Computed values

Formula, Symmetry, Case, Method, Result, lab value
trigonal Mg3Sb2, -, -, r²SCAN, magnetic moment 0.0 μB per atom, -
Sr2ZnGe, P21/m, -, HSE06, theoretical band gap 0.1 eV, -
LaPdH3, "Pm-3m, cubic", -, r²SCAN, formation energy -0.6 eV per atom, -
B2AsP, "P3m1, trigonal", H_i defect, "r2SCAN, against HSE06's band edges", "defect's donor level, below the conduction-band bottom 1.18 eV; defect's acceptor level, above the valence-band top 0.43 eV; defect's deepest level, from the nearer band edge 0.43 eV; formation energy of interstitial H⁺ at the valence-band top 2.88 eV", -
pyrite-type ZnSe2, Pa-3, -, r2SCAN+rVV10, density 6.01 g/cm³; energy above competing phases 107 meV/atom; cohesive energy 2.81 eV/atom, -
Pt2Cu3Bi2Sb4(0001) surface, "P-3m1, trigonal", -, r2SCAN+D4, surface energy 0.4 J/m², -
Ni5Ta3O12, "P1, triclinic", "Vac_O^{0} defect, μ_O at the O-rich limit", r²SCAN, formation energy 3.3 eV, -
Li2AgSb, F-43m, (110) surface, r2SCAN+rVV10, surface energy 0.7 J/m², -
CaSc2Pt3, "P4/mmm, tetragonal", -, r²SCAN, magnetic moment 0.0 μB per atom, -
Tl2WO4, "P-3m1, trigonal", -, r2SCAN+rVV10, magnetic moment 0.0 μB per atom, -
CuReO4, P21/c, -, r2SCAN+U, formation energy -1.5 eV per atom, -
Sr3Mg2RuO3, "P4/nmm, tetragonal", -, r2SCAN+rVV10, density 5.05 g/cm³; energy above competing phases 106 meV/atom; cohesive energy 4.70 eV/atom; states at Fermi level 0.12 per eV per atom, -
β-VTeO4, -, -, r²SCAN, formation energy -1.9 eV per atom, -
Y8AlSi2O16(AsO4), "P1, triclinic", (10-1) surface plane, r²SCAN, surface energy 1.2 J/m², -
Na2BaTe2(01-11) surface, "P-3m1, trigonal", -, r²SCAN, surface energy 0.3 J/m², -
CuMg(OH)4, "P-1, triclinic", -, r2SCAN+U+rVV10, largest atomic moment 0.73 μB; magnetisation 0.00 T; lead of parallel spins over the best other order -3 meV per magnetic atom, -
Nb32Ge15B, "Cm, monoclinic", -, r²SCAN, shear modulus 101 GPa; Young's modulus 258 GPa, -
HfTi7N8, "Fm-3m, cubic", -, revTPSS, volume 10 Å³ per atom, -
MgNiP2S6(130) surface, "P21, monoclinic", -, r2SCAN+rVV10, surface energy 0.4 J/m², -
Pt5Si9, "P63/mmc, hexagonal", -, r²SCAN, mean surface energy of the equilibrium shape 1.04 J/m²; share of the equilibrium shape on its main form of face 51 %; flatness of the equilibrium shape 1.07; elongation of the equilibrium shape 1; sphericity of the equilibrium shape 0.91; formation energy of a 5 nm particle -0.333 eV per atom, -
CuAl2O4H(0001) surface, "R-3m, rhombohedral", -, r2SCAN+U, surface energy 0.7 J/m², -
CuTe, "P-3m1, trigonal", -, r²SCAN, formation energy -0.1 eV per atom, CuTe (Pmmn): formation enthalpy = -6 kcal/mol (298 K)
Lu2Te3, "R-3m, rhombohedral", -, r2SCANh, formation energy -1.6 eV per atom, -
PbSn3O8, Cmmm, -, r²SCAN, density 7.60 g/cm³; energy above competing phases 9 meV/atom; cohesive energy 4.54 eV/atom, -
Ge31MoAsTe7Se24(110) surface, "Cm, monoclinic", -, r2SCAN+rVV10, surface energy 0.4 J/m², -
La, P4132, -, r2SCAN+rVV10, mean surface energy of the equilibrium shape 0.87 J/m²; flatness of the equilibrium shape 1; elongation of the equilibrium shape 1; sphericity of the equilibrium shape 0.99; formation energy of a 5 nm particle 0.315 eV per atom, -
InSn2Te2Br, "Cmcm, orthorhombic", -, r2SCAN+rVV10, formation energy -0.4 eV per atom, -
Cu3As, Pm-3m, -, r²SCAN, shear modulus 40 GPa; Young's modulus 109 GPa, -
K2PbSnBr2Cl4, P1, -, r2SCAN+rVV10, density 3.71 g/cm³; energy above competing phases 34 meV/atom; cohesive energy 3.25 eV/atom, -
monoclinic GeO2, -, -, HSE06, magnetic moment 0.0 μB per atom, -
ZrAgH, "P4/nmm, tetragonal", -, r²SCAN, bulk modulus 123 GPa, -
CsHf3B9, "P6/mmm, hexagonal", -, r²SCAN, volume 12 Å³ per atom, -